Computed values

aqueous [Ru(C2H8N2)3]³⁺, octahedral, doublet, ligand bound by 6 amine N; ligand, in any protonation state: ethylenediamine; B3LYP-D4/C-PCM with no outer waters; highest normal-mode frequency (harmonic): 3516 cm⁻¹